{"compound": "orthorhombic ordered Hf0.5Ti1.5Pt3", "space_group": "Amm2, #38", "method": "MACE-MPA-0 (machine-learned potential)", "volume per atom [A^3/atom]": 17}
{"compound": "rhombohedral NiCu2Sn4", "space_group": "R-3m, #166", "method": "DFT (PBEsol)", "C33 [GPa]": 140.4, "C44 [GPa]": 42.17, "Voigt-Reuss-Hill Poisson ratio ν_VRH": 0.329, "polycrystalline longitudinal sound velocity [km s⁻¹]": 4.113, "transverse acoustic velocity v_T in polycrystalline form [km s⁻¹]": 2.078, "elastic Debye temperature θ_D [K]": 259.4}
{"compound": "cubic PdSnS (001)", "space_group": "P213, #198", "system": "6.1 Å film", "method": "DFT (PBEsol)", "E_vac − E_VBM [eV]": 4.6}
{"compound": "tetragonal Ir2PdSi2 (100)", "space_group": "P4/mbm, #127", "system": "7.0 Å film", "method": "DFT (r2SCAN)", "DOS near E_F (about ±0.2 eV) [states/eV per atom]": 0.467}